C₁₃H₁₈O₂ [P1̄, triclinic] was studied in r2SCAN+rVV10, where its cell volume per atom equals 7.8 Å3/atom.
Pd₆Sb₂As [P6̄2m, hexagonal] was studied in r2SCAN meta-GGA, where its cell volume per atom equals 16.7 Å3/atom.
Within r2SCAN+rVV10, Tl₄Bi₃MnS₈ [R3̄m, rhombohedral] is found to have a cell volume per atom of 25.1 Å3/atom.
TiTcBe₄ [F4̄3m, cubic] was studied in r2SCAN meta-GGA, where its cell volume per atom equals 10.2 Å3/atom.
Sc₄CoPd [C2/c, monoclinic] was studied in r2SCAN meta-GGA, where its cell volume per atom equals 20.0 Å3/atom.
Sm₃Os₂O₁₀ [P1̄, triclinic] was studied in r2SCAN meta-GGA, where its cell volume per atom equals 12.4 Å3/atom.
Within r2SCAN meta-GGA, SrRhNpO₆ [P3̄1c, trigonal] is found to have a cell volume per atom of 14.7 Å3/atom.
Within r2SCAN+rVV10, Ag₃SbBr₂Cl₆ [C2/m, monoclinic] is found to have a cell volume per atom of 25.5 Å3/atom.
Within r2SCAN+rVV10, CsCaGaTe₃ [Cmcm, orthorhombic] is found to have a cell volume per atom of 37.1 Å3/atom.
Within r2SCAN meta-GGA, SrZn₃Ga₂ [C2/m, monoclinic] is found to have a cell volume per atom of 19.5 Å3/atom.
Within r2SCAN+U+rVV10, V3BrCl7 [Cm] is found to have a cell volume per atom of 23.4 Å3/atom.
KPb₂CeBr₈ [P2/m, monoclinic] was studied in r2SCAN+U, where its cell volume per atom equals 38.3 Å3/atom.
LaPt2Sb2 [P21/m] was studied in r2SCAN meta-GGA, where its cell volume per atom equals 23.0 Å3/atom.
K₂NaScAs₂ [Ibam, orthorhombic] was studied in r2SCAN+rVV10, where its cell volume per atom equals 28.9 Å3/atom.
Within r2SCAN meta-GGA, HfZrMn4 [R3m] is found to have a cell volume per atom of 16.1 Å3/atom.
Sr2MgNi4Ge3 [P-4m2] was studied in r2SCAN meta-GGA, where its cell volume per atom equals 17.7 Å3/atom.
KNF₆ [R3̄m, rhombohedral] was studied in r2SCAN meta-GGA, where its cell volume per atom equals 12.7 Å3/atom.
Within r2SCAN meta-GGA, TiVCo2 [P4/mmm] is found to have a cell volume per atom of 12.7 Å3/atom.
Within r2SCAN meta-GGA, Th6AsSe2S3 [C2/m] is found to have a cell volume per atom of 25.0 Å3/atom.
Within r2SCAN+rVV10, Ag₃ReBr₂Cl₆ [C2/m, monoclinic] is found to have a cell volume per atom of 24.1 Å3/atom.
Within r2SCAN+rVV10, Rb₂Li₂ThTe₄ [C2/m, monoclinic] is found to have a cell volume per atom of 34.2 Å3/atom.
C₁₃H₁₅N₃O₂S [P1̄, triclinic] was studied in r2SCAN+rVV10, where its cell volume per atom equals 9.3 Å3/atom.
RnF4 [P21/c] was studied in r2SCAN+rVV10, where its cell volume per atom equals 16.1 Å3/atom.
YNiP [P6̄m2, hexagonal] was studied in r2SCAN meta-GGA, where its cell volume per atom equals 16.9 Å3/atom.